Simulation summary

[HSE] Ti6Sn2O (Fm-3m, No. 225): density of states within about 0.4 eV of the Fermi level = 0.882 states/eV per atom
[HSE12] InNbO4 (P2/c), Se substituting for In, 1 in 4 (remark: doubtful: the result may have an error that comes from the set-up or the analysis): largest spin moment on one atom = 0.253 μB
[r²SCAN] SrNi2V2O8 (R-3, No. 148): largest spin moment on one atom = 1.622 μB
[SG4] Ti5Sn3O (P63/mcm), neutral O interstitial, 36-atom cell: density of states within about 0.4 eV of the Fermi level = 0.680 states/eV per atom
[HSE] RuCoNi (I4mm), (100) surface, 10.2 Å film (remark: doubtful): net moment = 1.5 μB/atom
[DD-r2SCANH] ScGaAlN3 (Cmc21, No. 36): calculated widest gap near the Fermi level = 4.736 eV, calculated gap between filled and empty levels = 4.736 eV
[GGA-PBEsol] SiBi3O7 (P63, No. 173), neutral missing O atom (3-fold site), 44-site supercell: density of states within about 0.4 eV of the Fermi level = 0.346 states/eV per atom
[HSE] AuAlSeS (Cm, No. 8): elastic Debye temperature = 250.0 K